DFT results

| Compound | Symmetry | Theory | Calculated Eg [eV] |
|---|---|---|---|
| monoclinic BaMg2S3 | #12 | hybrid DFT (HSE06) | 2.91 |